PBE+D3(BJ) predicts that a substitutional Sb dopant in S (space group P3_221) (on 1 of 27 sublattice sites) (remark: doubtful: it includes the strain energy of another functional's geometry) has a substitution energy of 0.74 eV.